Simulation summary

Os (osmium) in P63/mmc, #194, substitutional Mn solute on the Os site at the (0001) deformation fault (I2) by r²SCAN (remark: this method missed its lab check) → Δγ per 1% of sites (dilute random solution estimate) -17.3 mJ/m²
Pt (platinum) in Fm-3m, #225, Ru substituting for Pt at the (111) coherent twin boundary by r²SCAN (remark: this method missed its lab check) → Δγ per 1% of sites (dilute random solution estimate) -1.1 mJ/m²